Calculated properties

| Compound | Space group | Theory | Energy of mixing from LiCuGa2Se4 and LiCuGa2S4 in the I-42m structure [meV/atom] |
|---|---|---|---|
| LiCuGa2Se3S | Cm | r2SCAN+D3(BJ)-ATM | 2.944 |